DFT results

- ordered InP₀.₂₅As₀.₅Sb₀.₂₅ [Pm], uniaxial [010] strain of -1%: LDA longest In bond length in the first coordination shell 2.766 Å, mean lateral strain ε_lat 0.282 %
- Ni2InSb [P21], at 8 GPa: PBE longest In bond length in the first coordination shell 3.180 Å, change in cell volume -6.864 %
- In4NPAs2 [Pm], +2.4% uniaxial strain along [010]: PBE longest In bond length in the first coordination shell 2.651 Å, mean lateral strain ε_lat -0.631 %
- Cu2InAlO4 [C2/m], +0.5% biaxial strain in the (001) plane: PBEsol longest In bond length in the first coordination shell 2.180 Å, lattice strain perpendicular to the (001) planes -0.434 %
- YZnIn [Imma], uniaxial [010] strain of -1.5%: PBE longest In bond length in the first coordination shell 3.385 Å, mean lateral strain ε_lat 0.341 %
- AgIn₅Te₈ [C2], under 3 GPa pressure: PBEsol longest In bond length in the first coordination shell 2.835 Å, change in cell volume -8.288 %
- InAu₃O₂ [Pmma], uniaxial [001] strain of +1.5%: r2SCAN longest In bond length in the first coordination shell 2.386 Å, mean lateral strain ε_lat -0.598 %
- InGa₃Al₂N₆ [Cm], under biaxial strain of +3% in the (001) plane: LDA longest In bond length in the first coordination shell 2.141 Å, lattice strain perpendicular to the (001) planes -2.447 %
- InGa6AlN8 [Pm], +1% biaxial strain in the (010) plane: PBEsol longest In bond length in the first coordination shell 2.146 Å, lattice strain perpendicular to the (010) planes -0.636 %
- Y3InGa3AlN8 [Pm], +2% uniaxial strain along [001]: PBE longest In bond length in the first coordination shell 2.203 Å, mean lateral strain ε_lat -0.741 %
- In3AsSb2 [Imm2], +1.5% uniaxial strain along [100]: PBE longest In bond length in the first coordination shell 2.875 Å, mean lateral strain ε_lat -0.440 %
- ordered In₀.₂Al₀.₈P₀.₅Sb₀.₅ [Cm], uniaxial [010] strain of +4.5%: r2SCAN longest In bond length in the first coordination shell 2.801 Å, mean lateral strain ε_lat -1.159 %